Calculated properties

We ran r²SCAN on Ti5C4N(001) [No. 71] (half a plane of TiN termination above TiC) and found that its outer atoms move out from slab middle (Ti) is -0.22 Å and its outer atoms move out from slab middle (N) is -0.14 Å.